{"compound": "SrMnSi", "system": "(100) film, about 10 Å thick (on the ordered crystal's own axes), with Ba for the outermost Sr", "method": "PBEsol", "mean distance to the nearest neighbour [Å]": 2.569, "height between the outermost atoms [Å]": 8.371, "distance from a replaced site to the nearest atom of the rest of the film [Å]": 3.151}
{"compound": "CsSrCl3", "space_group": "P4/mbm, tetragonal", "system": "(100) slab, 11.6 Å slab", "method": "HSE06", "mean distance to the nearest neighbour [Å]": 2.961, "distance between the film's outermost nuclei [Å]": 10.68, "shortest distance between two atoms [Å]": 2.749}